GGA-PBEsol run on Ga3N2As (space group P3m1) finished: min. optical phonon freq. at Γ (imag. as negative) = 36.41 cm-1